When AlTaO$_4$ (P2$_1$/c) is calculated with DFT (r2SCAN), the density is 7.27 g/cm³ and the cohesive energy is 6.96 eV/atom. Measurements on AlTaO4 (alumotantite, Pbcn) find a density of 7.47 g/cm³.
We ran DFT (r2SCAN) on NaTaB$_2$O$_6$ (Pna2$_1$) and found that its density is 4.21 g/cm³, its energy above competing phases is 42 meV/atom and its cohesive energy is 6.56 eV/atom.